Calculated properties

- hexagonal ScV2B6(10-10) (space group P6/mmm, No. 191), 4.5 Å thick: DFT-PBEsol work function 5.32 eV
- cubic W6PdIr (space group Pm-3, No. 200): DFT-HSE06 calculated band gap 0.00 eV
- MgHfPt2Sb2 (space group I-42d), (110) surface, 8.9 Å film: DFT-PBEsol work function 4.21 eV
- chalcocyanite (cupric sulfate), neutral copper self-interstitial (Cu_i), 48-atom simulation cell: EV93 (remark: not the ground state; doubtful: the moment doesn't fit the electron count, so bands are partly filled on this k-mesh) net spin moment of the cell 5.421 μB, largest spin moment on one atom 0.602 μB